Calculations on the reaction (O)2AlMe* + H2O → (O)2Al(OH)* + CH4 (co-reactant's ligand exchange; following O-H* + AlMe3 → O-AlMe2* + CH4 and then O-H* + O-AlMe2* → (O)2AlMe* + CH4; the grafted Al is bonded to one Al, two O and one OH of the surface) on hydroxylated α-Al₂O₃(0001) with 15.3 bridging OH/nm² (1.37 nm² surface cell) with RPBE//r2SCAN+rVV10 (remark: r2SCAN+rVV10 missed its lab check on barriers; a higher saddle may lie on the way) yield an activation barrier (from the adsorbed state) of 1.48 eV, a transition-state energy (relative to the separated reactants) of 1.19 eV and a reverse barrier (from the adsorbed products) of 1.82 eV.
With r2SCAN+rVV10, we obtain for Sc-doped antipolar orthorhombic Pbca Hf₀.₅Zr₀.₅O₂ with 6.25% Sc on the cation sites and 1.56% charge-compensating O vacancies on the O sites (fully relaxed, single Hf₁₅Zr₁₅Sc₂O₆₃ SQS) an effective coordination number of O of 3.4 and a mean bond length of O of 2.136 Å.
With HSE06, we obtain for Mo substitutional at the Zr site of freestanding single-layer 1T-ZrS₂ (remark: such sites, shapes and spins missed their lab check) a net spin moment (charge 0) of 2 μB, a distance from the Mo atom to its nearest neighbour, S (charge 0) of 2.46 Å, a Bader charge of the Mo atom (charge 0) of 1.62 e, a net spin moment (charge -1) of 3 μB, a distance from the Mo atom to its nearest neighbour, S (charge -1) of 2.53 Å and a Bader charge of the Mo atom (charge -1) of 1.42 e.
Calculations on gaseous P(iPr)Cl2 (name: dichloro(isopropyl)phosphine) with ωB97X-D3(BJ) yield a Hirshfeld charge on the P atom of 0.19 e, a Hirshfeld charge on the isopropyl ligand of 0.00 e and a Hirshfeld charge on each Cl atom of -0.10 e.
Calculations on Ge on Zr's site in monoclinic ZrO2 [P21/c] (net spin 1 μB at charge -1 and 0 μB at charge -2) with HISS (remark: one charge is never the lowest (negative U); such values missed their lab check) yield a vertical emission energy if radiative (electron capture at charge -1) of 0.72 eV and a vertical photoionization energy (electron release from charge -2) of 3.26 eV.
Calculations on a Si atom (bonded to 1 O at 1.66 Å and 3 C at 1.86 to 1.89 Å; 1.2 Å into the 4H-SiC from the interface) in a stack of SiO₂ on a 4H-SiC(11̄00) substrate with HSE06 (remark: one small model of the interface) yield an intrinsic-atomic-orbital (IAO) charge of Si (ground state) of 1.29 e.
Calculations on NH adsorbate on Mo₃Si(110), Si-terminated with rev-vdW-DF2 (remark: this method missed its lab check) yield a formation energy (against NH3(g) and H2(g)) of -0.38 eV.
With LAK on r2SCAN geometries, we obtain for an O atom (bonded to 2 Ga and 2 Zn at 1.88 to 2.43 Å) in non-crystalline InGaZnO₄ formed by cooling at 270 kelvin per picosecond (quenched structure 4, no defects) (remark: such values missed their lab check; a learned potential made the glass) a quadrupole coupling C_Q of ¹⁷O of 4.36 MHz.
With HSE06-D3(BJ)//r2SCAN+rVV10, we obtain for the reaction SiCl2* → SiCl* + Cl* (decomposition of an adsorbed fragment; the group's Cl moves to a surface Ge atom that is bonded to its site) bridging neighbouring atoms of two dimers in one row (Si and Si) on otherwise clean Si0.5Ge0.5(001)-2×1, strained to the lattice of Si (−2.0%) (2.36 nm² cell) (remark: not checked against measurements; one random arrangement of the alloy; the reference surface relaxed to a lower form) a reaction energy of 0.21 eV.
With r²SCAN, we obtain for an In atom (bonded to 6 O; to 5 O without the defect; 3.14 Å from the defect) at interstitial H (charge -1; as a hydroxyl; nearest metals In at 2.7 Å, In at 2.8 Å, In at 2.9 Å, In at 3.0 Å and In at 3.1 Å) in amorphous In2O3 (remark: not checked against measurements; a learned potential made the glass; it may ionize in a larger cell; metals trap two of the electrons, and in HSE06 such forms are almost never as stable as charge +1; without the cell's charged background, about 0.2 eV higher per unit of positive charge; with the core hole its sign may differ) an initial-state In 1s binding-energy shift (relative to its element's mean in the defect-free film) of 0.34 eV and an initial-state In 1s binding-energy shift (relative to the same atom without the defect) of 0.09 eV.
With r2SCAN-D4//PBE0-D3(BJ), we obtain for the gas-phase reaction Ti(NMe2)4 → TiH(NMe2)3 + MeN=CH2 (remark: not checked against measurements) an activation enthalpy at 298 K (one step) of 198.1 kJ/mol.
With r2SCAN+rVV10, we obtain for the band of the torsion of NH2 bonded to N (mixed with the skeletal bend at Mo bonded to four F and two N; one mode per cell) at the reacting site after the step N-MoF5* + N2H4 → N-MoF4(NHNH2)* + HF (earlier: MoF6 binds at N-H and loses F as HF; one surface proton had also moved) on β-Si3N4(0001) with 6.0 NH2 and 6.0 NH per nm² (1.5 nm² cell) (remark: the product may have lower forms; less sure, as it couples to atoms that were held) a share of the named motion in the band of 49 %.